First-principles data

Task: estimate the r²SCAN with spin–orbit coupling result for holes in YAM (Y₄Al₂O₉) (remark: The holes are so heavy that they may hop rather than move in bands, which the calculation assumes).
Answer: 300 K Seebeck coefficient when doped to 1e+18 carriers per cubic centimeter 784 μV/K, 300 K Seebeck coefficient when doped to 1e+19 carriers per cubic centimeter 586 μV/K, 300 K Seebeck coefficient when doped to 1e+20 carriers per cubic centimeter 387 μV/K and 300 K Seebeck coefficient when doped to 1e+21 carriers per cubic centimeter 188 μV/K

Task: estimate the HSE06 with spin–orbit coupling result for holes in WSb₂O₆ (P1̄).
Answer: 300 K Seebeck coefficient when doped to 1e+18 carriers per cubic centimeter 602 μV/K, 300 K Seebeck coefficient when doped to 1e+19 carriers per cubic centimeter 405 μV/K, 300 K Seebeck coefficient when doped to 1e+20 carriers per cubic centimeter 213 μV/K and 300 K Seebeck coefficient when doped to 1e+21 carriers per cubic centimeter 67 μV/K

Task: estimate the HSE06 with spin–orbit coupling result for holes in Bi2Sn2Te5 (P-3m1).
Answer: 300 K Seebeck coefficient when doped to 1e+18 carriers per cubic centimeter 141 μV/K, 300 K Seebeck coefficient when doped to 1e+19 carriers per cubic centimeter 194 μV/K, 300 K Seebeck coefficient when doped to 1e+20 carriers per cubic centimeter 142 μV/K and 300 K Seebeck coefficient when doped to 1e+21 carriers per cubic centimeter 39 μV/K

Task: estimate the HSE06 with spin–orbit coupling result for holes in AgCdInS₃ (Cm).
Answer: 300 K Seebeck coefficient when doped to 1e+18 carriers per cubic centimeter 582 μV/K, 300 K Seebeck coefficient when doped to 1e+19 carriers per cubic centimeter 384 μV/K, 300 K Seebeck coefficient when doped to 1e+20 carriers per cubic centimeter 186 μV/K and 300 K Seebeck coefficient when doped to 1e+21 carriers per cubic centimeter 34 μV/K

Q: What does r²SCAN with spin–orbit coupling give for holes in Cu₃TaTe₃Se (R3m) (remark: The undoped crystal's own electrons and holes change the coefficient by 10 μV/K or more up to 10¹⁸ per cm³ at 900 K, and the second set's often at heavier doping and lower temperature too. Those values hang on the gap, and on giving electrons and holes the same relaxation time. r2SCAN usually makes a gap too narrow. HSE06 gives these bands a gap of 1.60 eV)?
A: The 300 K Seebeck coefficient when doped to 1e+18 carriers per cubic centimeter is 387 μV/K, the 300 K Seebeck coefficient when doped to 1e+19 carriers per cubic centimeter is 198 μV/K, the 300 K Seebeck coefficient when doped to 1e+20 carriers per cubic centimeter is 72 μV/K and the 300 K Seebeck coefficient when doped to 1e+21 carriers per cubic centimeter is 51 μV/K.

Q: What does r²SCAN with spin–orbit coupling give for electrons in YBiMg₂O₆ (R3)?
A: The 300 K Seebeck coefficient when doped to 1e+18 carriers per cubic centimeter is -419 μV/K, the 300 K Seebeck coefficient when doped to 1e+19 carriers per cubic centimeter is -228 μV/K, the 300 K Seebeck coefficient when doped to 1e+20 carriers per cubic centimeter is -79 μV/K and the 300 K Seebeck coefficient when doped to 1e+21 carriers per cubic centimeter is -18 μV/K.

Q: What does HSE06 with spin–orbit coupling give for electrons in C10H16Li4N2O10 (P-1) (remark: The electrons are so heavy that they may hop rather than move in bands, which the calculation assumes)?
A: The 300 K Seebeck coefficient when doped to 1e+18 carriers per cubic centimeter is -756 μV/K, the 300 K Seebeck coefficient when doped to 1e+19 carriers per cubic centimeter is -557 μV/K, the 300 K Seebeck coefficient when doped to 1e+20 carriers per cubic centimeter is -358 μV/K and the 300 K Seebeck coefficient when doped to 1e+21 carriers per cubic centimeter is -150 μV/K.

Q: What does HSE06 with spin–orbit coupling give for electrons in Mg₅CdS₆ (C2/m)?
A: The 300 K Seebeck coefficient when doped to 1e+18 carriers per cubic centimeter is -451 μV/K, the 300 K Seebeck coefficient when doped to 1e+19 carriers per cubic centimeter is -258 μV/K, the 300 K Seebeck coefficient when doped to 1e+20 carriers per cubic centimeter is -96 μV/K and the 300 K Seebeck coefficient when doped to 1e+21 carriers per cubic centimeter is -22 μV/K.

Task: estimate the r²SCAN with spin–orbit coupling result for holes in Cs2B12H12 (Fm-3) (remark: The holes are so heavy that they may hop rather than move in bands, which the calculation assumes).
Answer: 300 K Seebeck coefficient when doped to 1e+18 carriers per cubic centimeter 924 μV/K, 300 K Seebeck coefficient when doped to 1e+19 carriers per cubic centimeter 726 μV/K, 300 K Seebeck coefficient when doped to 1e+20 carriers per cubic centimeter 528 μV/K and 300 K Seebeck coefficient when doped to 1e+21 carriers per cubic centimeter 330 μV/K

Q: What does r²SCAN with spin–orbit coupling give for electrons in AgMg₂GaS₄ (I4̄2m)?
A: The 300 K Seebeck coefficient when doped to 1e+18 carriers per cubic centimeter is -314 μV/K, the 300 K Seebeck coefficient when doped to 1e+19 carriers per cubic centimeter is -137 μV/K and the 300 K Seebeck coefficient when doped to 1e+20 carriers per cubic centimeter is -37 μV/K.

Q: What does r²SCAN with spin–orbit coupling give for electrons in dolomite-type BaSn(BO₃)₂?
A: The 300 K Seebeck coefficient when doped to 1e+18 carriers per cubic centimeter is -451 μV/K, the 300 K Seebeck coefficient when doped to 1e+19 carriers per cubic centimeter is -257 μV/K, the 300 K Seebeck coefficient when doped to 1e+20 carriers per cubic centimeter is -98 μV/K and the 300 K Seebeck coefficient when doped to 1e+21 carriers per cubic centimeter is -31 μV/K.

Q: What does HSE06 with spin–orbit coupling give for holes in Sr₃BN₃ (P4/mmm)?
A: The 300 K Seebeck coefficient when doped to 1e+18 carriers per cubic centimeter is 548 μV/K, the 300 K Seebeck coefficient when doped to 1e+19 carriers per cubic centimeter is 351 μV/K, the 300 K Seebeck coefficient when doped to 1e+20 carriers per cubic centimeter is 172 μV/K and the 300 K Seebeck coefficient when doped to 1e+21 carriers per cubic centimeter is 40 μV/K.